DFT results

Ni6In2SnSb [Pmm2]
functional: PET-OMat-S (machine-learned potential)
bulk modulus: 123 GPa

monoclinic Au2CdSiSe3Te [Cm], external pressure of 0.5 GPa
functional: SevenNet-l3i5 (machine-learned potential)
bulk modulus: 22 GPa

orthorhombic AsInO3 [Pnma]
functional: GGA-PBEsol
bulk modulus: 119 GPa

tetragonal NbCu2 [I4/mmm], in the MoCu2 lattice
functional: MACE-MPA-0 (machine-learned potential)
bulk modulus: 181 GPa

trigonal Ru4IrNi [P3m1]
functional: PET-OMat-S (machine-learned potential)
bulk modulus: 281 GPa

rhombohedral MgHg2ZnSe4 [R3m]
functional: PET-OMat-S (machine-learned potential)
bulk modulus: 45 GPa

hexagonal WSTe [P6_3mc]
functional: r²SCAN+D3(BJ)
bulk modulus: 55 GPa

YV2Ru3 [P4/mmm]
functional: MACE-MPA-0 (machine-learned potential)
bulk modulus: 172 GPa